orthorhombic Sc₃Te₄ in #55, Br_Te center (4-fold site), 1 in 16
functional: HSE
substitution energy: 0.0 eV